DFT results

We ran PBE0 on orthorhombic Ge1 Si6 Sn1 (Pmm2, #25) (shear strain of +1.5% between the [010] and [001] directions) and found that its computed energy band gap is 1.44 eV. We ran BLYP on rhombohedral Ba1 La2 Pt1 (R3m, #160) (remark: doubtful: it includes the strain energy of another functional's geometry) and found that its E_f is -0.66 eV/atom. When rock salt magnesium selenide (Fm-3m, #225) is calculated with SOGGA11-X, the computed energy band gap is 4.43 eV. Measurements on MgSe (zinc blende, F-43m) find a band gap of 4.05 eV (300 K). We ran hybrid DFT (HSE06) on Cs2Cd2F4BrCl (I4mm) (on the lattice of Rb2Cd2F4BrCl) and found that its computed energy band gap is 4.55 eV.